- wurtzite aluminum nitride, hydrogen-zirconium pair (H(i)–Zr(Al)), most stable geometry for each charge state: HSE06 (remark: not checked against measurements) relaxation volume in charge state 0 11.3 Å3, slope of the defect formation energy versus biaxial strain in the (001) plane (tensile positive) for charge state 0 -241 meV/%, strain sensitivity of the defect formation energy under [100] uniaxial tensile stress, signed minimum over orientations (q = 0) -98 meV/%, strain derivative of the defect formation energy for uniaxial stress along [100] (tensile strain positive), charge state 0, maximum over defect orientations -61 meV/%